First-principles data

Compound	Symmetry	System	Functional	Result
tetragonal Fe4Ti3	No. 139	-	MACE-MPA-0 (machine-learned potential)	volume 14 Å³ per atom
triclinic ordered GeS0.5Se1.5	No. 2	-	rev-vdW-DF2	density of states within about 0.4 eV of the Fermi level 0.417 states/eV per atom
rhombohedral Al4IrCo2	No. 166	on the lattice of Co2NiAl4	DFT-PBEsol	elastic constant C33 343.2 GPa; elastic constant C44 94.38 GPa; Poisson's ratio (Hill average) 0.276; longitudinal speed of sound in a polycrystal 6.679 km/s; transverse speed of sound in a polycrystal 3.718 km/s; elastic Debye temperature 528.5 K
rhombohedral Ag3IrSr4	No. 166	-	HISS	lowest optical phonon at the zone centre (negative if imaginary) 42.95 cm⁻¹